Computed values

Calculations on the As-Be pair (AsSi–BeSi) in 4H-silicon carbide (P63mc) (4H polytype, charge -1, on the Si site with 4 C at 1.89 to 1.90 Å, atom: As with 4 C at 1.88 to 1.95 Å, part of the defect) with r2SCAN yield a ground-state q_Bader(As) of 1.30 e.
Calculations on Ca on Ga's site in zinc-blende GaAs (F-43m) (charge -1) with r2SCAN yield an As Bader charge averaged over 4 atoms located 2.7 Å from the center of the defect of -0.91 e and a Ga Bader charge averaged over 11 atoms located 4.1 Å from the center of the defect of 0.67 e.
With PBEsol, we obtain for decohesion at a (100) layer of arsenic atoms substituting for iron in iron (Im-3m) (3.22 As atoms/nm² (1 per 4 primitive in-plane cells), charge-neutral supercell, cleavage plane between atomic layers 1.39 Å apart, As in the crystal prior to cleavage) a QTAIM atomic charge q(As) of -0.41 e, a shortest As-Fe interatomic distance of 2.446 Å, a μ(As) of 0.08 μB and a dilation normal to the plane of the sheet of 0.07 Å.
Calculations on Si on Al's site next to Si on Al's site in zinc-blende AlAs (F-43m) (charge 0, atom: As with 1 Si at 2.34 Å and 2 Al at 2.46 Å, 2.3 Å from the defect) with r2SCAN yield a ground-state q_Bader(As) of -1.41 e and a change in As Bader charge relative to the perfect crystal of 0.58 e.